Computed values

Compound	Case	Theory	Remark	Nuclear quadrupole coupling constant (NQCC) of gallium-69 [MHz]	Local spin population from Voronoi analysis [electrons]
monoclinic Ga2O3	nitrogen-lithium pair (N_O–Li_Ga), charge 0, spin 1/2, on the O site with 3 Ga at a mean 1.91 Å and the Ga site with 6 O at a mean 2.00 Å, about C1 symmetry, nucleus: Ga with 5 O at 1.94 to 2.03 Å and 1 N at 2.11 Å, 2.11 Å from the atom with the most spin	PBEsol on HSE06 geometries	-	12.6	-0.001
wurtzite GaN	zinc-magnesium pair (Zn_Ga–Mg_Ga), charge 0, spin 1, about Cs symmetry, nucleus: Ga with 4 N at 1.92 to 1.95 Å, 1.92 Å from the atom with the most spin, mean of 2 alike	DD-PBE0 on HSE06 geometries	probably depends on the cell's size	4.70	-0.005